Na<sub>2</sub>BaCaTa<sub>4</sub>O<sub>12</sub> (Immm, no. 71) / GGA-PBEsol / incompressibility 157 GPa
Cs<sub>2</sub>HgCd<sub>2</sub>Te<sub>3</sub>S (C2, no. 5) / r²SCAN / net magnetization 0.00 μ_B/atom
LiMg<sub>5</sub>Sn<sub>5</sub>VN<sub>12</sub> (Pc, no. 7) / Meep, on r2SCAN with the gap of HSE06 / wire-grid polarizer extinction ratio at 193 nm 39.2 dB / WGP transmission T (λ = 193 nm) 26 %
BaHf<sub>2</sub>N<sub>3</sub> (P-3m1, no. 164) / r2SCAN, from the optical spectrum / ħω_p (Drude) 4.39 eV
HBO<sub>2</sub> (metaboric acid) (Cc, no. 9) / r²SCAN / electronic dielectric constant 2.69 / lowest zone-center optical phonon frequency 202 cm⁻¹ / top of the phonon spectrum at Γ with the LO–TO correction applied 3372 cm⁻¹
ordered MgTe<sub>0.5</sub>Se<sub>0.5</sub> (P3m1, no. 156) / r2SCAN+rVV10 with independent particles and HSE06's gap, at 589 nm / birefringence Δn at 589 nm for a photon energy below the direct gap 0.039 / sub-direct-gap refractive index n(589 nm) 2.31
TiTaO<sub>4</sub> (Cmmm, no. 65), (100) slab / r²SCAN / surface energy per unit area 1.02 J/m^2
BeGeAs<sub>2</sub> (Pmc2<sub>1</sub>, no. 26) / r²SCAN / volume per atom 19.8 Å^3/atom
Sc<sub>3</sub>As<sub>2</sub>S (Immm, no. 71) / r2SCAN+rVV10 / D<sub>calc</sub> 4.52 g cm⁻³ / energy relative to competing phases -5 meV/atom / E<sub>coh</sub> per atom 5.46 eV/atom / electronic density of states at the Fermi level N(E<sub>F</sub>) 0.28 per eV per atom
SnReO<sub>3</sub> (R-3, no. 148), temperature: 300 / HSE06+D3 / HSE06 κ<sub>ph</sub>(300 K) along the crystallographic c axis from the Peierls–Boltzmann equation 4.50 W m-1 K-1
In2SnSe3 (P3m1) / r2SCAN+rVV10 / shear modulus 13 GPa / Young's modulus E 34 GPa
GdScO<sub>3</sub> (gadolinium scandate) (Pnma, no. 62) / r²SCAN / max. atomic moment 6.85 μB / J<sub>s</sub> 0.00 T / energy of the lowest non-ferromagnetic order relative to the ferromagnetic state -2 meV per magnetic atom
KZnInAs<sub>2</sub> (Pnma, no. 62), wavelength: 940, thickness: 600, diameter: 5, bias: 1.2, gap: HSE06, bands: hse06 / a photodiode's simulation (drift-diffusion, with HSE06's gap and carriers and r2SCAN's spectrum) / bandwidth (BW) as a photodiode 41.50 GHz / quantum efficiency at a wavelength of 940 nm 77 % / efficiency-bandwidth product 31.96 GHz / saturation current density J<sub>sat</sub> 16814.0 A/cm²
GaSi<sub>3</sub>Se (P-3m1, no. 164), temperature: 300 / Boltzmann equation in r2SCAN+rVV10 / BTE-calculated mean phonon thermal conductivity κ<sub>ph</sub> at 300 K using the r²SCAN functional 24.88 W m-1 K-1 / mean phonon Γ/ω (r2SCAN+vdW, 300 K) 0.5 % / wave-like tunneling fraction of the lattice thermal conductivity at 300 K from the Boltzmann transport equation with r2SCAN 0.78 %
ScInMoO<sub>6</sub> (Pbcn, no. 60) / r²SCAN / calculated band gap 2.44 eV
BaBi<sub>2</sub>O (P-3m1, no. 164) / r²SCAN / D<sub>calc</sub> 7.36 g cm⁻³ / energy relative to competing phases 82 meV/atom / E<sub>coh</sub> per atom 3.66 eV/atom / electronic density of states at the Fermi level N(E<sub>F</sub>) 0.09 per eV per atom